IrNi [Pmmn] was studied in r2SCAN meta-GGA, where its states at Fermi level with spin-orbit coupling equals 1.03 per eV per atom and its cohesive energy with spin-orbit coupling equals 5.45 eV/atom.
In6IrBa2 [P-3m1] was studied in r2SCAN meta-GGA, where its mean Bader charge (Ba) equals 1.14 e, its mean Bader charge (Ir) equals -1.34 e and its mean Bader charge (In) equals -0.16 e.
Within r2SCAN meta-GGA, In2ZnRhBa [P4/mmm] is found to have a field gradient Vzz (Ba) of -0.21 ×10²¹ V/m², a field gradient's asymmetry (Ba) of 0.00, a quadrupole coupling size (Ba) of 1.22 MHz, a highest NQR line (Ba) of 0.611 MHz, a field gradient Vzz (Rh) of -1.32 ×10²¹ V/m² and a field gradient's asymmetry (Rh) of 0.00.
C4H2P2OCl4 [P-421m] was studied in HSE06 hybrid DFT, where its calculated least direct gap equals 4.34 eV and its calculated band gap with spin-orbit coupling equals 4.27 eV.
Ir6RhSc [Fm-3m] was studied in r2SCAN meta-GGA, where its field gradient Vzz (Sc) equals 0.00 ×10²¹ V/m² and its field gradient Vzz (Rh) equals 0.00 ×10²¹ V/m².
Pm3LaCs4Se8 [R-3m] was studied in r2SCAN+rVV10, where its energy of formation equals -2.05 eV/atom.
Within r2SCAN+U, W3UK2O12 [R-3m] is found to have a sizes of spin moments (with spin-orbit coupling, U) of 1.03 μB and a net spin moment (with spin-orbit coupling) of 1.86 μB per formula unit.
Within r2SCAN+U, MoGdBa2O6 [C2/m] is found to have an electron density of states mass of 1.8 m_e, an effective density of conduction states at 300 K of 6.2e+19 per cm³, a distance to the next conduction band of its spin of 0.22 eV, a hole mass of 4.3 m_e, a hole density of states mass of 7.8 m_e and an effective density of valence states at 300 K of 5.4e+20 per cm³.
Within r2SCAN meta-GGA, TiFe3 [Cmcm] is found to have a colour CIELAB (L*) of 77, a colour CIELAB (a*) of 2, a colour CIELAB (b*) of 0.00 and a colour CIELAB (C*) of 2.
Within r2SCAN meta-GGA, CuNa2P [Cmcm] is found to have an elastic constant (C11) of 80.0 GPa, an elastic constant (C12) of 9.1 GPa, an elastic constant (C13) of 7.9 GPa, an elastic constant (C22) of 79.6 GPa, an elastic constant (C23) of 37.2 GPa and an elastic constant (C33) of 74.2 GPa.
InKP [C2/m] was studied in r2SCAN+rVV10, where its energy of formation equals -0.52 eV/atom.
Bi2ZnRb4 [R-3m] was studied in r2SCAN+rVV10, where its calculated least direct gap with spin-orbit coupling equals 0.37 eV.
Within r2SCAN meta-GGA, Ga3CoTi2 [P63/mmc] is found to have a mean Bader basin volume (Ti) of 11.9 Å³, a mean Bader basin volume (Co) of 14.7 Å³ and a mean Bader basin volume (Ga) of 15.9 Å³.
Within r2SCAN meta-GGA, BaAg10Ga2 [Fmmm] is found to have an interband ε2 (0.5 eV) of 74, an interband ε2 (0.75 eV) of 66, an interband ε2 (1 eV) of 61, an interband ε2 (1.25 eV) of 38, an interband ε2 (1.5 eV) of 26 and an interband ε2 (2 eV) of 11.
Within r2SCAN meta-GGA, BaMg3Al [P21/m] is found to have a field gradient Vzz (Ba) of 7.63 ×10²¹ V/m², a field gradient's asymmetry (Ba) of 0.31, a quadrupole coupling size (Ba) of 43.5 MHz, a highest NQR line (Ba) of 22.1 MHz, a field gradient Vzz (Al) of 0.86 ×10²¹ V/m² and a field gradient's asymmetry (Al) of 0.80.
Within r2SCAN+U shifted to the HSE06 gap, Li3Cr3GeO8 [R-3m] is found to have an onset of direct absorption at 1 per μm of 5.26 eV, a calculated onset above band gap of 0.27 eV, an onset of direct absorption at 10 per μm of 5.58 eV, a direct absorption at 589 nm of 0.00 per μm and an efficiency of an ideal solar cell 0.5 μm thick by direct absorption of 0.0 %.
PdMg5 [Pmma] was studied in r2SCAN meta-GGA, where its volume equals 20.4 Å³/atom.
brannerite Ti2UO6 was studied in r2SCAN+U, where its sizes of spin moments (with spin-orbit coupling, U) equals 1.59 μB and its net spin moment (with spin-orbit coupling) equals 1.91 μB per formula unit.
Within r2SCAN+rVV10, PuCuCsS3 [Cmcm] is found to have a sizes of spin moments (with spin-orbit coupling, Pu) of 3.89 μB and a net spin moment (with spin-orbit coupling) of 3.86 μB per formula unit.
RhTa2Ti3 [Cmmm] was studied in r2SCAN meta-GGA, where its energy of formation equals -0.24 eV/atom.
Within r2SCAN meta-GGA, SrAg4In6 [P-6m2] is found to have a nearest neighbours (Ag–In) of 2.82 Å and a nearest neighbours (Sr–In) of 3.60 Å.
Within r2SCAN+U, PaNiBiO6 [P312] is found to have an electrons per atom (filled shells, Bi 6s) of 1.0, a band centre from the valence band top (filled shells, Bi 6s) of -8.81 eV, an electrons per atom (filled shells, Bi 6p) of 1.1, a band centre from the valence band top (filled shells, Bi 6p) of -4.41 eV, an electrons per atom (filled shells, Ni 3d) of 8.2 and a band centre from the valence band top (filled shells, Ni 3d) of -2.34 eV.
Zn3Ni4Ti2 [C2/m] was studied in r2SCAN meta-GGA, where its bulk modulus equals 166 GPa.
Heusler MnNi2Ge was studied in r2SCAN meta-GGA, where its volume equals 12.0 Å³/atom.
Ba2CaPd3O6 [Fmmm] was studied in r2SCAN meta-GGA, where its mean Bader charge (Ba) equals 1.61 e, its mean Bader charge (Ca) equals 1.51 e, its mean Bader charge (Pd) equals 0.68 e and its mean Bader charge (O) equals -1.13 e.
Sr2B2O5 (strontium pyroborate) [P-1] was studied in r2SCAN meta-GGA, where its mean electron mass equals 0.57 m_e.
InAg10Mg6 [P-31m] was studied in r2SCAN meta-GGA, where its field gradient Vzz (Mg) equals 0.65 ×10²¹ V/m², its field gradient's asymmetry (Mg) equals 0.31, its quadrupole coupling size (Mg) equals 3.11 MHz, its highest NQR line (Mg) equals 0.918 MHz, its field gradient Vzz (In) equals 7.10 ×10²¹ V/m² and its field gradient's asymmetry (In) equals 0.00.
Within r2SCAN meta-GGA, FeCo7 [Pmmm] is found to have a log moment slope with log volume of 0.41 and a hydrostatic bulk modulus of 208 GPa.
Within HSE06 hybrid DFT, Ba2BiSbO6 [R-3] is found to have a calculated band gap of 2.87 eV.
SnMgRb2Cl6 [Fm-3m] was studied in r2SCAN+rVV10, where its distance to the next valence band equals 1.40 eV.
BaYMg6 [P-6m2] was studied in r2SCAN meta-GGA, where its electrons per atom (filled shells, Ba 5p) equals 6.0, its band centre from the Fermi level (filled shells, Ba 5p) equals -13.66 eV, its electrons per atom (filled shells, Y 4d) equals 2.8 and its band centre from the Fermi level (filled shells, Y 4d) equals -0.96 eV.
Within r2SCAN meta-GGA, Ga4Zn2Ca [C2/m] is found to have an interband ε2 (3 eV) of 19 and an interband ε2 (5 eV) of 4.5.